{"compound": "wurtzite GaN", "space_group": "P63mc", "system": "Be on Ga's site next to Mg on Ga's site, charge -1, spin 1/2, about C1 symmetry, nucleus: Ga with 4 N at 1.94 to 1.96 Å, 3.44 Å from the atom with the most spin", "method": "DD-PBE0 on HSE06 geometries", "remark": "the sign means little, as η is near 1", "e²qQ/h for ⁶⁹Ga [MHz]": -5.94}